AlNi6Ru in No. 123, under uniaxial strain of +1.6% in the [110] direction by GGA-PBE => density of states within about 0.2 eV of the Fermi level 1.076 states/eV per atom, spin polarisation near the Fermi level -19.79 %, largest spin moment on one atom 1.311 μB, energy relative to the unstrained cell 1.181 meV/atom, uniaxial stress, positive in tension 2.218 GPa
TiPbO2S in No. 99, at 10 GPa by r²SCAN => hole mass (harmonic mean over directions) 0.320 m_e
layered lithium cobaltate by GW (G0W0@PBE) => calculated band gap 1.9 eV
NiPd in No. 227 by SevenNet-l3i5 (machine-learned potential) => bulk modulus 160 GPa